Computed values

| compound | symmetry | theory | calculated monolayer band gap [eV] | calculated minimum spin-conserving direct band gap of the monolayer [eV] |
|---|---|---|---|---|
| MnGa2Cl8 | Pc | r2SCAN+U+rVV10 | 4.45 | 4.71 |